According to r²SCAN, VMn2Sb3 in P6322 has a density of 6.75 g/cm³, an energy above competing phases of 8 meV/atom, a cohesive energy of 3.37 eV/atom and a states at Fermi level of 0.40 per eV per atom.